LaMgIrSi2 (space group I4/mmm) by DFT-PBE → total magnetic moment per atom 0.0 μB per atom
LaTeCl (space group Pnma, no. 62) by DFT-PBE → total magnetic moment per atom 0.0 μB per atom
Na₂AgFe₃O₆ (space group R3̄m, no. 166) by r2SCAN+U (remark: the magnetic order is undecided) → total magnetic moment per atom 0.0 μB per atom
MnAs₂ (space group I4/mcm, no. 140) by DFT (r2SCAN) → total magnetic moment per atom 0.0 μB per atom